Ru11PtBa20O48 in Pm | HSE | computed least direct gap: 1.88 eV
CsTlHgCl6 in P312 | r²SCAN + spin-orbit coupling | valence spin splitting: 3 meV | conduction spin splitting: 0.00 meV
Ba2CoN2 in I4/mmm | r²SCAN | net moment: 0.00 μB per atom
C7H12ClCuN5O6 in P-1 | r²SCAN+rVV10 | energy of formation: -0.50 eV per atom
Sn7Sc3 in Cmmm | r²SCAN | plasma frequency: 3.98 eV | rms Fermi velocity: 6.50 ×10⁵ m/s | resistivity times mean free path: 22.4 ×10⁻¹⁶ Ω m² | lowest plasma frequency: 2.96 eV | highest plasma frequency: 4.53 eV | resistivity times mean free path along best axis: 18.2 ×10⁻¹⁶ Ω m²
PtSr2Si2 in C2/m | r²SCAN | permittivity at 633 nm (ε1): 3.3 | permittivity at 633 nm (ε2): 8.2
BiSnPd5 in P4/mmm | r²SCAN | reflectance (450 nm): 54 % | reflectance (550 nm): 60 % | reflectance (633 nm): 63 % | reflectance (650 nm): 64 %
PuPa2Cs2Te6 in C2/m | r²SCAN+rVV10 | electrons per atom (filled shells, Pu 5f): 5.6 | band centre from the Fermi level (filled shells, Pu 5f): -0.79 eV | electrons per atom (filled shells, Te 5s): 1.7 | band centre from the Fermi level (filled shells, Te 5s): -11.49 eV | electrons per atom (filled shells, Te 5p): 4.5 | band centre from the Fermi level (filled shells, Te 5p): -3.01 eV